Task: estimate the transition-state theory on PBEsol with r2SCAN+rVV10's prefactor result for a single Cu adatom at a B-type step on Cu(111) with 50% Ge in the edge row, at every other site (remark: the same calculation in r2SCAN+rVV10 missed its lab check on barriers; the added element's arrangement is assumed; the prefactor is assumed, and may be tenfold off; only a scale, as the barrier is under 3 kT).
Answer: step-edge exchange rate per path for adatom descent at 25 °C 2.3e+11 s⁻¹, step-edge exchange rate per path for adatom descent at 100 °C 3.6e+11 s⁻¹, step-edge exchange rate per path for adatom descent at 250 °C 6e+11 s⁻¹ and step-edge exchange rate per path for adatom descent at 400 °C 8e+11 s⁻¹